DFT results

HSE06 predicts that InCaNaF6 in P3 has a cell length a of 5.927 angstrom, a c-axis length of 3.480 angstrom, a density of 4.578 g/cm^3, an average nearest-neighbor distance of 2.256 angstrom and an average bond length from Na to its 6 closest atoms of 2.307 angstrom. r2SCAN predicts that Ta replacing Ge in Fe3Ge in Pm-3m (sublattice concentration 1/8) has a cell length a of 3.671 angstrom, a mean dopant-site bond length (CN = 12) of 2.650 angstrom and a relative variation of the volume per atom of 0.450 %.